isolated Mn adatom on strained Au(111) (in-plane εxx = εyy = −1.5%) by r2SCAN+rVV10 => distance to the closest Au atom at the transition state for the easiest surface hop 2.53 angstrom, adatom height at the transition state of the easiest hop, relative to the clean surface's outermost atom 1.91 angstrom, net Bader charge at the saddle point of the lowest-energy hopping path 0.86 e, Hirshfeld spin moment (absolute value) of the diffusing adatom at the top of the lowest hopping barrier 4.88 μ_B